According to rev-vdW-DF2, trigonal rubidium oxide (P-3m1) has a ρ_calc of 3.45 g/cm3. In the lab, Rb2O (fluorite, Fm-3m) shows a density of 4.05 g/cm³ (X-ray).
At the r2SCAN+rVV10 level, the (0001) surface of CsCe2As3 (P-3m1) shows a γ_surf of 0.50 J/m2.
At the r2SCAN+rVV10 level, orthorhombic BeCN2 (Cmc21) shows a ρ_calc of 2.72 g/cm3, a formation energy with respect to competing phases of -106 meV/atom and a cohesive energy of 5.94 eV/atom.
At the r2SCAN+U level, orthorhombic Rb3FeO4 (Fmm2) shows a magnetization M of 0.00 μB/atom.
According to HSE06 multiphonon and radiative capture in SRH statistics, barium in Al9Ga11In16N36 of thickness 30 nm has a decimal logarithm of the non-radiative Shockley–Read–Hall lifetime of -8.26 s.
According to DFT-r2SCAN, tetragonal ZrPt5GaAl (I4mm) has a cell volume per atom of 15.3 Å³ per atom.
At the DFT-r2SCAN level, hexagonal HfZr2 (11-22) (P6/mmm) shows a γ_surf of 1.91 J/m2.
According to HSE (33% exact exchange) defect energies in mass action, SnO containing 10^19.05 Na atoms/cm³, grown at 545 °C and anion richness 1 (0 = anion-poor, 1 = anion-rich) (remark: in holes, at the solubility limit) has a common logarithm of the doping limit per cubic centimetre of 19.20.
At the DFT code (LDA) level, solute Pt in host Cu (T = 380 °C, −0.8 GPa applied) (remark: positive pressure is hydrostatic tension) shows a solute-vacancy binding energy E_b of 0.114 eV, a barrier height of the exchange jump of 1.18 eV, a solute relaxation volume Ω_rel of 4.82 Å3 and a log₁₀[D_solute/(cm² s⁻¹)] of -21.35.
At the DFT-r2SCAN level, Mg2Zr5C3N3 (R3m) shows a cell volume per atom of 13.3 Å³ per atom.
According to DFT-r2SCAN, Hf3PtGa5 (P-62m) (remark: the magnetic order is undecided) has a magnetization M of 0.00 μB/atom.
According to r2SCAN+D4, rhombohedral HfNF (R-3m) has a heat of formation of -2.85 eV/atom.
According to VASP (PBEsol with hybrid band edges), a crystal of ZnO grown under hydrogen at 10^0 bar, anion share 1 and a temperature of 600 °C, with lithium doping of 10^16.3 per cm³ (remark: hydrogen from H2 or its compound with the anion, whichever gives it the lower chemical potential) has a Fermi level at 300 K of 0.565 eV, an acceptor binding energy of 0.400 eV, a log10 of the solubility limit in cm⁻³ of 19.24 and a dopant supersaturation of -0.396 eV.
At the DFT-r2SCAN level, a neutral O vacancy in Tl-1201 (TlSr2CuO5) (P4/mmm) shows a total magnetic moment difference (cell with one vacancy minus perfect cell) of 0.00 μ_B.
According to r2SCAN+rVV10, hexagonal iridium monoboride (P-6m2) has a cell volume per atom of 10.7 Å³ per atom.
According to r2SCAN+rVV10, triclinic ZnPdSb2F16 (P-1) has a formation energy with respect to competing phases of 27 meV/atom.
At the a learned potential, which relaxed it where DFT didn't level, orthorhombic La2Zr3Pt3 (Cmcm) shows a volume from machine-learning force field relaxation without DFT refinement of 22.08 Å³ per atom, a ML-potential formation energy at its own relaxed geometry of -0.778 eV/atom and an energy above hull after MLIP-only relaxation of 92 meV/atom.
According to our DFT code (PBEsol), Si: silicon with 1 C, 1 O and 2 Si added, structure c6750f has a ΔE vs. initial structure of -0.09 eV.
At the vdW-DF3-opt2 level, trigonal Y2PBr2 (P-3m1) shows a magnetization M of 0.00 μB/atom.
According to HSE06+D3, cubic lithium chloride (Fm-3m) has a calculated energy band gap of 8.20 eV. When LiCl (Fm-3m) is measured, the band gap is 9.4 eV (NaCl structure).
At the BEEF-vdW level, tetragonal ordered Cs0.5Rb0.5F (P4/mmm) shows a ρ_calc of 3.87 g/cm3.
According to RPBE with the computational hydrogen electrode, a slab of Pd3Rh on Pt(111) with an interlayer of iridium (strained by +2%) has an overpotential η of oxygen reduction of 1.26 V and a HER overpotential η_HER of 0.19 V.
At the vdW-DF-cx level, ilmenite TiSnO3 shows a calculated offset of the lowest direct gap above the band gap E_g in a free-standing single layer of 0.26 eV, a single-layer E_vac − E_VBM (E_vac − E_F for a metal) of 5.51 eV, a work function difference ΔΦ between the two faces of a free-standing layer of 0.00 eV, a calculated bandgap difference ΔE_g (isolated layer minus bulk crystal) of 1.13 eV and an areal magnetization of an isolated monolayer of 0 μB per nm².
According to our DFT code (r2SCAN), B-doped diamond (C) with a dopant concentration of 10^20.4 cm⁻³, annealed at 575 °C after growth at 1700 °C and a hydrogen pressure of 10^−3 bar (remark: hydrogen from H2 or its compound with the anion, whichever gives it the lower chemical potential) has a log10 p (cm^-3) of 20.40, a log10 of the solubility limit in cm⁻³ of 20.28 and a dopant supersaturation of 0.0975 eV.
At the DFT-r2SCAN level, Sc2SnC (P63/mmc) shows a ρ_calc of 5.02 g/cm3, a formation energy with respect to competing phases of -39 meV/atom, a cohesive energy of 5.50 eV/atom and an electronic density of states at the Fermi level N(E_F) of 0.43 per eV per atom.
According to DFT-PBE, tetragonal Ba3Mo4Ir2P6 (I4/mmm) has a ρ_calc of 7.28 g/cm3, a formation energy with respect to competing phases of 63 meV/atom, a cohesive energy of 5.17 eV/atom and an electronic density of states at the Fermi level N(E_F) of 0.53 per eV per atom.
According to DFT-r2SCAN, rhombohedral Ti4Ni2P5 (R-3m) has a heat of formation of -1.12 eV/atom.
According to VASP (PBEsol), silicon doped with 10^18.7 boron atoms/cm³ and 10^19.5 tin atoms/cm³ at a growth temperature of 1200 °C (remark: in holes, at the solubility limit) has a common logarithm of the doping limit per cubic centimetre of 20.23.
At the DFT-r2SCAN level, Rh2GeBi (P21/c) shows a magnetization M of 0.00 μB/atom.
At the DFT-r2SCAN level, the (20-1) surface of Hf3Cu4Sn4 (C2/m) shows a r2SCAN-calculated energy of nondissociative adsorption of NH3 of -1.49 eV.
According to DFT-r2SCAN, hexagonal SrPtBe (P63/mmc) has a cell volume per atom of 21.0 Å³ per atom.
At the r2SCAN+rVV10 level, tetragonal boron thiophosphate (I-4) shows a magnetization M of 0.00 μB/atom.